Computed values

Task: estimate the PET-OMat-S (machine-learned potential) result for La2Zn17 (R-3m) (+2.25% uniaxial strain along [1-100]).
Answer: E_strain 2.717 meV per atom and axial stress under uniaxial loading (tensile positive) 2.219 GPa

Task: estimate the PET-OMAD-S (machine-learned potential) result for HfMo4N6Zr (P312, no. 149) (+1% (0001) biaxial strain, out-of-plane dimension fixed).
Answer: E_strain 4.125 meV per atom and average in-plane stress (tensile positive) 6.192 GPa

Q: What does rev-vdW-DF2 give for BN (boron nitride) (Fmm2, no. 42) (+1.5% (010) biaxial strain, out-of-plane dimension fixed)?
A: The E_strain is 12.78 meV per atom and the average in-plane stress (tensile positive) is 15.04 GPa.

Task: estimate the DFT-PBEsol result for YAlO3 (yttrium monoaluminate) (R-3c, no. 167) (under uniaxial strain of +1% in the [0001] direction).
Answer: E_strain 0.955 meV per atom and axial stress under uniaxial loading (tensile positive) 3.303 GPa

Q: What does DFT-PBE give for wurtzite magnesium telluride (P63mc, no. 186) (-3.6% (0001) biaxial strain)?
A: The E_strain is 17.57 meV per atom and the average in-plane stress (tensile positive) is -2.334 GPa.

Task: estimate the PET-OMat-S (machine-learned potential) result for Nb2Ru9Ta (P-3m1, no. 164) (-0.8% (10-10) biaxial strain).
Answer: E_strain 2.679 meV per atom and average in-plane stress (tensile positive) -3.694 GPa

Task: estimate the PBE+D3 result for InGa7Se4S4 (Cm) (-1% uniaxial strain along [010]).
Answer: E_strain 0.676 meV per atom and axial stress under uniaxial loading (tensile positive) -0.902 GPa

Task: estimate the CHGNet 0.3.0 (machine-learned potential) result for NbWTi2O8 (Cm) (+1% biaxial strain in the (001) plane, other dimensions held).
Answer: E_strain 2.370 meV per atom and average in-plane stress (tensile positive) 2.653 GPa

Q: What does DFT-PBEsol give for Ta2NbC3 (P-6m2) (-1% uniaxial strain along [0001]) (remark: doubtful: the k-mesh, or the interpolation on it, may be too coarse)?
A: The E_strain is 2.214 meV per atom and the axial stress under uniaxial loading (tensile positive) is -6.572 GPa.

Q: What does SevenNet-0 (machine-learned potential) give for Au3Ni5 (I4/mmm, no. 139) (-2% (110) biaxial strain)?
A: The E_strain is 5.469 meV per atom and the average in-plane stress (tensile positive) is -3.363 GPa.

Q: What does PBE+D3(BJ) give for In3Sb3SeTe8 (Cm, no. 8) (+1.6% (001) biaxial strain)?
A: The E_strain is 2.855 meV per atom and the average in-plane stress (tensile positive) is 0.909 GPa.

Task: estimate the MACE-MPA-0 (machine-learned potential) result for HfN4Nb2Zr (Pmmm, no. 47) (+0.75% (100) biaxial strain).
Answer: E_strain 1.561 meV per atom and average in-plane stress (tensile positive) 2.860 GPa

Task: estimate the MACE-MPA-0 (machine-learned potential) result for TiSiO4 (titanium orthosilicate) (C2, no. 5) (+1.5% (100) biaxial strain).
Answer: E_strain 3.297 meV per atom and average in-plane stress (tensile positive) -0.371 GPa

Task: estimate the MACE-MPA-0 (machine-learned potential) result for Ce2O6PbSr (R3, no. 146) (-1% (11-20) biaxial strain).
Answer: E_strain 1.323 meV per atom and average in-plane stress (tensile positive) -1.285 GPa

Q: What does DFT (LDA) give for trigonal elemental selenium (P3121, no. 152) (under uniaxial strain of +1% in the [11-20] direction) (remark: doubtful: it relaxed to a cell whose proportions differ from the given one's by over 8%)?
A: The E_strain is 0.120 meV per atom and the axial stress under uniaxial loading (tensile positive) is 0.338 GPa.

Q: What does DFT-r2SCAN give for Ge2N4Si (Cc, no. 9) (shear strain of +2.25% between the [010] and [001] directions)?
A: The E_strain is 1.859 meV per atom and the shearing stress (τ) is 2.447 GPa.